Task: estimate the r2SCAN+rVV10 result for UBr2Cl (P21/m).
Answer: energy of formation -1.97 eV/atom
In the lab, UBr2Cl (phase not stated) shows a formation enthalpy of -191.9 kcal/mol (298 K, relative to gaseous Br2 or I2, inferred from tabulated entropies).

Task: estimate the DFT-HSE06 result for Ba2BeH6 (#121).
Answer: calculated least direct gap 4.05 eV

Q: What does DFT-PBE give for Hf2Os3Sb2 (R3m)?
A: The volume is 18.8 Å³/atom.

Q: What does DFT-HSE06 give for iridium diphosphide (#14)?
A: The calculated least direct gap is 2.14 eV.

Task: estimate the r2SCAN+U result for Cs9Mn5F24 (#139) (remark: the magnetic order is undecided).
Answer: largest atomic moment 3.38 μB, magnetisation 0.06 T and lead of parallel spins over the best other order -10 meV per magnetic atom

Task: estimate the DFT-r2SCAN result for La2Ru3Zn14 (R-3m).
Answer: volume 16.3 Å³/atom

Q: What does r2SCAN+U give for modified pyrochlore RbFe2F6?
A: The density is 3.90 g/cm³ and the energy above competing phases is -10 meV/atom.

Q: What does DFT-r2SCAN give for GdW2N4 (#7)?
A: The volume is 12.5 Å³/atom.

Task: estimate the DFT-r2SCAN result for magnesium molybdate (#63).
Answer: density 3.90 g/cm³, energy above competing phases 8 meV/atom and cohesive energy 5.60 eV/atom

Q: What does r2SCAN+U give for MoO(PO4) (#9)?
A: The energy of formation is -2.25 eV/atom.

Task: estimate the r2SCAN+rVV10 result for HgIrTe2Cl (Pc).
Answer: volume 24.0 Å³/atom

Task: estimate the r2SCAN+U result for NaCr2Cl6 (#1).
Answer: net moment 0.78 μB/atom